Q: What does r2SCAN give for HgBeS2 [I-42d]?
A: The density is 5.92 g/cm³, the energy above competing phases is 45 meV/atom and the cohesive energy is 3.23 eV/atom.

Q: What does r2SCAN give for AlZnCsF6 [Pnma]?
A: The density is 4.38 g/cm³, the energy above competing phases is -39 meV/atom and the cohesive energy is 4.56 eV/atom.